Ti₆MoCu (space group I4/mmm) by DFT (LDA) → DOS near EF (about ±0.4 eV) 1.289 states/eV per atom
HfTi₇C₂N₂ (space group Pmm2), neutral N_C defect (site 1 of 2), 36-atom simulation cell by DFT (r2SCAN) → DOS near EF (about ±0.4 eV) 0.519 states/eV per atom
ε-titanium monoxide by r2SCAN+rVV10 (remark: doubtful: the average over energy may be far from the value at the Fermi level itself, and can even change the other way) → DOS near EF (about ±0.4 eV) 0.186 states/eV per atom
Mg₂Pt₃Si (space group R3̄m), neutral Mg_Si defect, 24-atom simulation cell by DFT-PBEsol → DOS near EF (about ±0.4 eV) 0.236 states/eV per atom
FeAgCuO₄ (space group C2/c) by optB86b-vdW → DOS near EF (about ±0.4 eV) 0.524 states/eV per atom, spin polarization near the Fermi level -41.06 %, largest local magnetic moment (spin contribution) 1.835 Bohr magnetons
Sc₃CoAg₂ (space group Cmmm), neutral Va_Ag defect (next to 6 Ag and 8 Sc), 36-atom simulation cell by DFT (LDA) → DOS near EF (about ±0.4 eV) 0.834 states/eV per atom
ZrNiGe (space group Pnma) by OFR2 → DOS near EF (about ±0.4 eV) 0.469 states/eV per atom
Ba₂Mg₃AlGe₄ (space group P4̄m2), As_Ge defect (site 1 of 3), doped with 5% arsenic by hybrid DFT (HSE06) (remark: doubtful: the cells may differ in a second way, such as a distortion that only some of them made, so their differences needn't come from the stated change) → DOS near EF (about ±0.4 eV) 0.174 states/eV per atom
Ca₅Si₂Bi (space group Fmmm), neutral Ca_Bi defect, 32-atom simulation cell by DFT (LDA) → DOS near EF (about ±0.4 eV) 0.489 states/eV per atom
Cu3Au-type VPt₃, Ta_Pt defect, site fraction 1/24 by DFT (r2SCAN) → DOS near EF (about ±0.4 eV) 0.848 states/eV per atom, spin polarization near the Fermi level 58.36 %, M_tot per cell 14.39 Bohr magnetons, largest local magnetic moment (spin contribution) 1.897 Bohr magnetons
Ti6CSb (space group R-3) by DFT (r2SCAN) → DOS near EF (about ±0.4 eV) 0.723 states/eV per atom
Pt₈PdCu₂ (space group P1̄), neutral Pd_Cu defect, 33-atom simulation cell by DFT (r2SCAN) → DOS near EF (about ±0.4 eV) 1.149 states/eV per atom
WMoSn (space group I4/mmm), Nb_Mo defect, site fraction 1/10 by WC → DOS near EF (about ±0.4 eV) 0.434 states/eV per atom
Zr₄Bi₃ (space group I4̄3d), neutral Zrᵢ defect, 28-atom simulation cell by HSE12s → DOS near EF (about ±0.4 eV) 0.564 states/eV per atom
Sr₅Cu₃ (space group Fmmm), neutral Va_Cu defect (8-fold site), 32-atom simulation cell by vdW-DF → DOS near EF (about ±0.4 eV) 0.717 states/eV per atom
In₆GaTe₄Se₃ (space group Cm), neutral Se_Te defect (site 2 of 4), 42-atom simulation cell by LAK → DOS near EF (about ±0.4 eV) 0.344 states/eV per atom
ZrTiMoIr (space group F4̄3m), neutral Ti_Ir defect, 32-atom simulation cell by DFT-PBEsol → DOS near EF (about ±0.4 eV) 0.692 states/eV per atom
Nb₆Mo₅Pt (space group Immm) by DFT (r2SCAN) → DOS near EF (about ±0.4 eV) 0.562 states/eV per atom
Hf₃ZrCo₄Zn₂ (space group C2) by DFT-PBEsol (remark: doubtful: it relaxed to a cell whose proportions differ from the given one's by over 8%) → DOS near EF (about ±0.4 eV) 0.849 states/eV per atom, mixing energy relative to Hf₂Co₂Zn and Zr₂Co₂Zn in the Immm structure 0.867 meV/atom
Mo5B2P (space group Fmmm), Ga substituting for B, 1 in 8 by DFT (LDA) → DOS near EF (about ±0.4 eV) 0.672 states/eV per atom
A15 Mo₃Ir by optB88-vdW → DOS near EF (about ±0.4 eV) 1.095 states/eV per atom
PoSe₃ (space group Im3̄m), Ag_Po defect, site fraction 1/16 by DFT (LDA) (remark: doubtful: the cell isn't fully relaxed) → DOS near EF (about ±0.4 eV) 0.421 states/eV per atom
CoNi₂Zn (space group I4/mmm) by DFT (r2SCAN) → DOS near EF (about ±0.4 eV) 0.738 states/eV per atom, spin polarization near the Fermi level -61.49 %, largest local magnetic moment (spin contribution) 1.935 Bohr magnetons
CoPt₂Al₄ (space group R3̄m), neutral Alᵢ defect, 28-atom simulation cell by rVV10 → DOS near EF (about ±0.4 eV) 0.340 states/eV per atom, spin polarization near the Fermi level 2.26 %, M_tot per cell 0.772 Bohr magnetons, largest local magnetic moment (spin contribution) 0.646 Bohr magnetons